DFT results

1. As₂MgO₈Zn₂ (space group P2₁/c, no. 14), p-type conduction: r2SCAN+SOC thermopower at 900 K for a doping level of 1e+18 cm⁻³ 827 μV K⁻¹, thermopower at 900 K for a doping level of 1e+19 cm⁻³ 629 μV K⁻¹, thermopower at 900 K for a doping level of 1e+20 cm⁻³ 430 μV K⁻¹, thermopower at 900 K for a doping level of 1e+21 cm⁻³ 230 μV K⁻¹
2. Ag2IF·H2O (space group P21), holes: r2SCAN+SOC thermopower at 900 K for a doping level of 1e+18 cm⁻³ 692 μV K⁻¹, thermopower at 900 K for a doping level of 1e+19 cm⁻³ 494 μV K⁻¹, thermopower at 900 K for a doping level of 1e+20 cm⁻³ 299 μV K⁻¹, thermopower at 900 K for a doping level of 1e+21 cm⁻³ 126 μV K⁻¹